Simulation summary

1. initially bare Ta(110), after adsorbing 19.6 Cl per nm², removal of one surface atom as TaCl5(g), 0.92 nm² cell: r2SCAN+rVV10 (remark: not checked against measurements; a rebuilt layer, which a real surface needn't reach; an upper bound) E_removal (easiest site found, any ligands from the surface) -1.42 eV
2. fluorinated monoclinic HfO2(001), with 7.6 bridging F per nm², after replacing 2.8 O per nm² by 2 F each, removal of one surface atom as HfF4(g), 1.05 nm² surface cell: RPBE//r2SCAN+rVV10 (remark: not checked against measurements; a rebuilt layer, which a real surface needn't reach; an upper bound; the starting surface has a lower form) E_removal (easiest site found, any ligands from the surface) 2.08 eV
3. initially clean ZrN(100) with 4.8 nm⁻² of N replaced, each by 2 O, removal of one surface atom as NO(g), 0.84 nm² surface cell: rev-vdW-DF2//r2SCAN+rVV10 (remark: not checked against measurements; a rebuilt layer, which a real surface needn't reach; an upper bound) E_removal (easiest site found, any ligands from the surface) 9.21 eV
4. In0.5Ga0.5As(110) + 8.2 Cl/nm² (adsorbed on the bare surface), removal of one surface atom as AsCl3(g), 1.46 nm² surface cell: HSE06//r2SCAN+rVV10 (remark: not checked against measurements; a rebuilt layer, which a real surface needn't reach; an upper bound; the alloy is an ordered stand-in) E_removal (easiest site found, any ligands from the surface) 2.35 eV
5. initially bare rutile GeO2(110), after adsorbing 1.9 HF per nm², removal of one surface atom as H2O(g), 1.07 nm² cell: r2SCAN+rVV10 (remark: not checked against measurements; an upper bound; sensitive to the slab's thickness) E_removal (easiest site found, any ligands from the surface) 3.90 eV
6. silicon (100) surface, initially bare with p(2×2) buckled dimers, with 13.5 × 10¹⁴ N atoms/cm² adsorbed, removal of one surface atom as Si(g), 1.18 nm² surface cell: r2SCAN+rVV10 (remark: not checked against measurements; a rebuilt layer, which a real surface needn't reach; an upper bound) E_removal (easiest site found, any ligands from the surface) 5.38 eV
7. Si0.5Ge0.5(100) p(2×2) buckled-dimer surface with 9.8 Br atoms nm⁻² adsorbed on the initially clean surface, removal of one surface atom as GeBr4(g), 1.23 nm² surface cell: HSE06//r2SCAN+rVV10 (remark: not checked against measurements; a rebuilt layer, which a real surface needn't reach; an upper bound; one random arrangement of the alloy) E_removal (easiest site found, any ligands from the surface) 2.49 eV
8. GaN(10-10) with one NH2 on each top Ga and one H on each top N, after 4.1 NH2 per nm² are replaced by Cl, removal of one surface atom as GaCl3(g), 0.99 nm² surface cell: rev-vdW-DF2//r2SCAN+rVV10 (remark: not checked against measurements; an upper bound) E_removal (easiest site found, any ligands from the surface) 8.90 eV
9. diamond(111), with one H on each top C atom, after replacing 9.1 H per nm² by Cl, removal of one surface atom as CCl(g), 0.88 nm² surface cell: r2SCAN+rVV10 (remark: not checked against measurements; an upper bound) E_removal (easiest site found, any ligands from the surface) 8.48 eV
10. HBr-covered hexagonal La2O3(0001) (1.7 HBr per nm², starting from the bare surface), removal of one surface atom as H2O(g), 1.20 nm² surface cell: HSE06//r2SCAN+rVV10 (remark: not checked against measurements; an upper bound) E_removal (easiest site found, any ligands from the surface) 1.41 eV
11. amorphous Si2N2O with 1.7 NH2, 3.4 OH and 3.4 NH per nm², after adsorbing 0.8 HF per nm², removal of one surface atom as NH3(g), 1.18 nm² cell: r2SCAN+rVV10 (remark: not checked against measurements; a rebuilt layer, which a real surface needn't reach; an upper bound; one patch of a glass that a learned potential made; the starting surface has a lower form) E_removal (easiest site found, any ligands from the surface) 4.52 eV
12. O-covered cubic TaN(100) at a coverage of 20.8 O atoms/nm², starting from the clean surface, removal of one surface atom as NO(g), 0.77 nm² surface cell: RPBE//r2SCAN+rVV10 (remark: not checked against measurements; a rebuilt layer, which a real surface needn't reach; an upper bound; r2SCAN+rVV10's magnetism here may be an artefact; the slab may be too thin; the starting surface has a lower form) E_removal (easiest site found, any ligands from the surface) 7.43 eV
13. Au(100) + 8.9 F/nm² (adsorbed on the bare surface), removal of one surface atom as AuF3(g), 1.34 nm² surface cell: r2SCAN+rVV10 (remark: not checked against measurements; a rebuilt layer, which a real surface needn't reach; an upper bound) E_removal (easiest site found, any ligands from the surface) 3.83 eV
14. clean SrO-terminated tetragonal SrTiO3(001) surface after substitution of 9.9 O nm⁻² by 2 F each, removal of one surface atom as TiF4(g), 1.21 nm² surface cell: RPBE//r2SCAN+rVV10 (remark: not checked against measurements; a rebuilt layer, which a real surface needn't reach; an upper bound) E_removal (easiest site found, any ligands from the surface) 5.05 eV
15. H-passivated 4H-SiC(000-1), one H on each outermost C, after 3.1 HCl per nm² have been taken up, removal of one surface atom as SiCl3(g), 0.98 nm² surface cell: HSE06//r2SCAN+rVV10 (remark: not checked against measurements; a rebuilt layer, which a real surface needn't reach; an upper bound; on the hexagonally stacked one of this polytype's two terraces) E_removal (easiest site found, any ligands from the surface) 3.14 eV
16. Nb(110) + 13.0 Br/nm² (adsorbed on the bare surface), removal of one surface atom as NbBr3(g), 0.92 nm² surface cell: r2SCAN+rVV10 (remark: not checked against measurements; a rebuilt layer, which a real surface needn't reach; an upper bound) E_removal (easiest site found, any ligands from the surface) 1.07 eV
17. Rh(111) + 12.1 Br/nm² (adsorbed on the bare surface), removal of one surface atom as RhBr3(g), 0.75 nm² surface cell: rev-vdW-DF2//r2SCAN+rVV10 (remark: not checked against measurements; a rebuilt layer, which a real surface needn't reach; an upper bound; r2SCAN+rVV10's magnetism here may be an artefact) E_removal (easiest site found, any ligands from the surface) 2.58 eV
18. NbN(100) + 5.2 H/nm² (adsorbed on the bare surface), removal of one surface atom as NH3(g), 0.78 nm² surface cell: RPBE//r2SCAN+rVV10 (remark: not checked against measurements; a rebuilt layer, which a real surface needn't reach; an upper bound) E_removal (easiest site found, any ligands from the surface) 0.69 eV
19. W(110), with half a layer of O in threefold hollows (2×1), after adsorbing 10.6 Cl per nm², removal of one surface atom as WOCl4(g), 1.13 nm² cell: r2SCAN+rVV10 (remark: not checked against measurements; a rebuilt layer, which a real surface needn't reach; an upper bound) E_removal (easiest site found, any ligands from the surface) 4.03 eV
20. low quartz SiO2(0001) with 9.7 F per square nanometre plus 5.6 adsorbed HF per square nanometre, removal of one surface atom as SiF4(g), 1.44 nm² surface cell: r2SCAN+rVV10 (remark: not checked against measurements; a rebuilt layer, which a real surface needn't reach; an upper bound) E_removal (easiest site found, any ligands from the surface) 0.65 eV
21. Ir(100) + 3.4 I/nm² (adsorbed on the bare surface), removal of one surface atom as IrI3(g), 1.18 nm² surface cell: RPBE//r2SCAN+rVV10 (remark: not checked against measurements; an upper bound) E_removal (easiest site found, any ligands from the surface) 6.84 eV
22. initially clean MgO(100) with 5.7 nm⁻² of O replaced, each by 2 Cl, removal of one surface atom as MgCl2(g), 1.41 nm² surface cell: RPBE//r2SCAN+rVV10 (remark: not checked against measurements; a rebuilt layer, which a real surface needn't reach; an upper bound) E_removal (easiest site found, any ligands from the surface) 1.93 eV
23. initially bare Ge(100), with buckled dimers (p(2×2)), after adsorbing 6.3 I per nm², removal of one surface atom as GeI2(g), 1.28 nm² cell: HSE06//r2SCAN+rVV10 (remark: not checked against measurements; an upper bound) E_removal (easiest site found, any ligands from the surface) 2.76 eV
24. hydroxylated α-Al2O3(1-102), with 4.1 terminal OH and 4.1 bridging OH per nm², after adsorbing 6.6 HCl per nm², removal of one surface atom as AlCl3(g), 1.22 nm² surface cell: rev-vdW-DF2//r2SCAN+rVV10 (remark: not checked against measurements; a rebuilt layer, which a real surface needn't reach; an upper bound; the starting surface has a lower form) E_removal (easiest site found, any ligands from the surface) 1.79 eV
25. fluorinated anatase TiO2(101), with 5.2 terminal F and 5.2 bridging F per nm², after adsorbing 1.7 HF per nm², removal of one surface atom as TiF4(g), 1.16 nm² surface cell: rev-vdW-DF2//r2SCAN+rVV10 (remark: not checked against measurements; a rebuilt layer, which a real surface needn't reach; an upper bound) E_removal (easiest site found, any ligands from the surface) 1.17 eV
26. AlN(0001) with a 3:4 F:top-layer Al ratio, after substitution of 2.0 N nm⁻² by 3 F apiece, removal of one surface atom as AlF3(g), 1.00 nm² surface cell: r2SCAN+rVV10 (remark: not checked against measurements; a rebuilt layer, which a real surface needn't reach; an upper bound; the polar slab has an unscreened field) E_removal (easiest site found, any ligands from the surface) 3.92 eV
27. rearranged form of amorphous Si3N4 with F and NH, after adsorbing 3.4 HF per nm², removal of one surface atom as NH3(g), 1.16 nm² cell: rev-vdW-DF2//r2SCAN+rVV10 (remark: not checked against measurements; a rebuilt layer, which a real surface needn't reach; an upper bound; one patch of a glass that a learned potential made) E_removal (easiest site found, any ligands from the surface) 0.66 eV
28. GaAs(110) + 2.2 O/nm² (adsorbed on the bare surface), removal of one surface atom as Ga(g), 1.35 nm² surface cell: rev-vdW-DF2//r2SCAN+rVV10 (remark: not checked against measurements; a rebuilt layer, which a real surface needn't reach; an upper bound) E_removal (easiest site found, any ligands from the surface) 5.80 eV
29. Ag(100) + 24.1 O/nm² (adsorbed on the bare surface), removal of one surface atom as Ag(g), 1.33 nm² surface cell: r2SCAN+rVV10 (remark: not checked against measurements; a rebuilt layer, which a real surface needn't reach; an upper bound; the slab may be too thin) E_removal (easiest site found, any ligands from the surface) 3.39 eV
30. initially bare rutile SnO2(110), after adsorbing 4.7 HBr per nm², removal of one surface atom as SnBr4(g), 1.29 nm² cell: RPBE//r2SCAN+rVV10 (remark: not checked against measurements; an upper bound; sensitive to the slab's thickness) E_removal (easiest site found, any ligands from the surface) 1.23 eV
31. Al(100) + 0.8 N/nm² (adsorbed on the bare surface), removal of one surface atom as Al(g), 1.27 nm² surface cell: rev-vdW-DF2//r2SCAN+rVV10 (remark: not checked against measurements; a rebuilt layer, which a real surface needn't reach; an upper bound) E_removal (easiest site found, any ligands from the surface) 4.22 eV
32. HfN(100) + 19.6 F/nm² (adsorbed on the bare surface), removal of one surface atom as HfF4(g), 0.81 nm² surface cell: rev-vdW-DF2//r2SCAN+rVV10 (remark: not checked against measurements; a rebuilt layer, which a real surface needn't reach; an upper bound; the slab may be too thin) E_removal (easiest site found, any ligands from the surface) 3.71 eV